- Cs2HgBr3Cl (Cm): EV93 (remark: doubtful) direction-averaged hole mass m$_{h}$ (harmonic mean) 2.846 m0
- monoclinic HfVSi$_{2}$O$_{7}$ (C2): HISS (remark: doubtful) direction-averaged hole mass m$_{h}$ (harmonic mean) 6.471 m0
- orthorhombic Cs$_{2}$Na$_{2}$HfTe$_{4}$ (C222): MS0 direction-averaged hole mass m$_{h}$ (harmonic mean) 1.035 m0
- monoclinic BeCdZnTe$_{2}$Se (C2): GGA-PBEsol direction-averaged hole mass m$_{h}$ (harmonic mean) 0.232 m0, Hill shear modulus 23.92 GPa, VRH-averaged elastic modulus E 62.50 GPa, Poisson's ratio (Hill) 0.306, speed of sound (longitudinal, polycrystalline) 3.913 km s⁻¹
- monoclinic CsRbK$_{2}$Au$_{2}$Sb$_{2}$ (Pm): GGA-PBEsol (remark: doubtful) direction-averaged hole mass m$_{h}$ (harmonic mean) 1.427 m0
- monoclinic K$_{2}$TiF$_{4}$Cl$_{2}$ (C2/m): GGA-PBEsol (remark: doubtful) direction-averaged hole mass m$_{h}$ (harmonic mean) 5.521 m0
- tetragonal B$_{2}$NP (I$\bar{4}$2d): GGA-PBEsol direction-averaged hole mass m$_{h}$ (harmonic mean) 0.777 m0, Hill shear modulus 225.2 GPa, VRH-averaged elastic modulus E 516.2 GPa, C$_{11}$ 494.3 GPa, C$_{12}$ 117.1 GPa
- NaCuC2 (P4/mmm): r²SCAN direction-averaged hole mass m$_{h}$ (harmonic mean) 1.606 m0
- SrBaZnN2 (I4mm): GLLB-SC (remark: doubtful) direction-averaged hole mass m$_{h}$ (harmonic mean) 0.827 m0
- CsRb3HFBr2 (Pm): r²SCAN (remark: doubtful) direction-averaged hole mass m$_{h}$ (harmonic mean) 3.058 m0
- monoclinic ScGe$_{2}$SbTe$_{5}$ (Cm): r²SCAN direction-averaged hole mass m$_{h}$ (harmonic mean) 0.251 m0
- tetragonal LiSrP (P4/nmm): GGA-PBEsol direction-averaged hole mass m$_{h}$ (harmonic mean) 0.295 m0, Hill shear modulus 33.21 GPa, VRH-averaged elastic modulus E 80.73 GPa, C$_{11}$ 101.6 GPa, C$_{12}$ 18.62 GPa
- triclinic ScZn$_{2}$SbS$_{5}$O (P1): AM05 (remark: doubtful) direction-averaged hole mass m$_{h}$ (harmonic mean) 1.083 m0
- cubic Rb$_{2}$SrCdCl$_{6}$ (Fm$\bar{3}$m): GGA-PBEsol (remark: doubtful: two programs disagree under PBEsol) direction-averaged hole mass m$_{h}$ (harmonic mean) 1.793 m0
- MgAl2Se4 (I-42m): GGA-PBEsol (remark: doubtful) direction-averaged hole mass m$_{h}$ (harmonic mean) 0.873 m0
- trigonal ZrW$_{2}$O$_{8}$ (P$\bar{3}$m1): vdW-DF-C09 direction-averaged hole mass m$_{h}$ (harmonic mean) 4.259 m0
- trigonal GeScSbSe (P3m1): DFT-LDA (remark: doubtful: the gap is so narrow that the bands may be inverted) direction-averaged hole mass m$_{h}$ (harmonic mean) 1.067 m0
- monoclinic Zn$_{2}$F$_{3}$I (Cm): r2SCAN+D3(BJ) (remark: doubtful) direction-averaged hole mass m$_{h}$ (harmonic mean) 1.225 m0
- tetragonal Li$_{2}$RaSnSe$_{4}$ (I$\bar{4}$2m): r²SCAN direction-averaged hole mass m$_{h}$ (harmonic mean) 0.838 m0
- rhombohedral La$_{2}$ZnPtO$_{6}$ (R$\bar{3}$): r²SCAN direction-averaged hole mass m$_{h}$ (harmonic mean) 1.929 m0
- tetragonal GaAl$_{2}$PAs$_{2}$ (I$\bar{4}$m2): PBEsol+D3 direction-averaged hole mass m$_{h}$ (harmonic mean) 0.227 m0
- rhombohedral Pb$_{4}$SSe$_{3}$ (R3m): GGA-PBEsol direction-averaged hole mass m$_{h}$ (harmonic mean) 0.522 m0
- tetragonal YTaO$_{4}$ (I$\bar{4}$m2): SCAN+rVV10 direction-averaged hole mass m$_{h}$ (harmonic mean) 2.811 m0
- tetragonal Rb$_{3}$KS$_{2}$ (P$\bar{4}$m2): GGA-PBEsol direction-averaged hole mass m$_{h}$ (harmonic mean) 2.487 m0, Hill shear modulus 8.22 GPa, VRH-averaged elastic modulus E 21.42 GPa, C$_{11}$ 28.69 GPa, C$_{12}$ 14.73 GPa
- orthorhombic Ti$_{4}$Pt$_{4}$Sn$_{3}$Si (Amm2): rev-vdW-DF2 direction-averaged hole mass m$_{h}$ (harmonic mean) 0.846 m0
- rhombohedral CaZn$_{2}$SeO$_{6}$ (R3): GAM (remark: doubtful) direction-averaged hole mass m$_{h}$ (harmonic mean) 4.713 m0
- Pb5Se4Te (R-3m): HSE (remark: doubtful) direction-averaged hole mass m$_{h}$ (harmonic mean) 0.133 m0
- tetragonal LuSc$_{2}$InN$_{4}$ (P4/mmm): GGA-PBEsol (remark: doubtful) direction-averaged hole mass m$_{h}$ (harmonic mean) 0.206 m0
- In5GaP4Sb2 (C222): MS2 (remark: doubtful: the gap is so narrow that the bands may be inverted) direction-averaged hole mass m$_{h}$ (harmonic mean) 0.081 m0
- monoclinic Ca$_{2}$SiO$_{4}$ (P2$_{1}$/m): TASK (remark: doubtful) direction-averaged hole mass m$_{h}$ (harmonic mean) 3.019 m0
- rhombohedral BeCdZn$_{2}$S$_{4}$ (R3m): MGGAC direction-averaged hole mass m$_{h}$ (harmonic mean) 0.645 m0
- monoclinic NaTlS$_{5}$ (Cm): HLE16 (remark: doubtful) direction-averaged hole mass m$_{h}$ (harmonic mean) 1.714 m0